Calculated properties

We ran HSE06+D3 on C14H24Ge2 (#12) (at p = 1 GPa) and found that its calculated smallest valence-to-conduction band gap at the same k-point is 5.724 eV.